DFT results

Experimentally, TaC (Fm-3m) at ambient pressure has a = 4.456 Å. Experimentally, TaC (fcc, Fm-3m) at ambient pressure has a density of 14.5 g/cm³. B1 TaC (at 5 GPa) was studied in DFT-PBE, where its length of lattice vector a equals 4.452 angstrom, its density ρ equals 14.52 g/cm^3, its mean nearest-neighbour distance equals 2.226 angstrom, its distance from carbon to the closest atom in its first coordination shell equals 2.226 angstrom, its d_max from C to its first coordination shell equals 2.226 angstrom and its dilatation ΔV/V equals -1.488 %.

VSrCsO4 (space group #19) was studied in PBE+U, where its length of lattice vector a equals 5.970 angstrom, its cell length b equals 8.125 angstrom and its cell parameter along the c axis equals 10.95 angstrom.

Within DFT (r2SCAN), BaSr2Ge3O9 (space group P4/mmm) (+4.5% biaxial strain in the (110) plane) is found to have a length of lattice vector a of 3.901 angstrom, a cell parameter along the c axis of 12.06 angstrom, a density ρ of 6.114 g/cm^3, a mean nearest-neighbour distance of 2.107 angstrom, a distance from barium to the closest atom in its first coordination shell of 2.672 angstrom and a d_max from Ba to its first coordination shell of 2.880 angstrom.

Within DFT-PBE, Ge3Si3N8 (space group C2) (+3.6% uniaxial strain along [100]) is found to have a length of lattice vector a of 9.770 angstrom, a cell length b of 6.561 angstrom, a cell parameter along the c axis of 6.745 angstrom, a density ρ of 4.530 g/cm^3, a mean nearest-neighbour distance of 1.781 angstrom and a distance from germanium to the closest atom in its first coordination shell of 1.851 angstrom.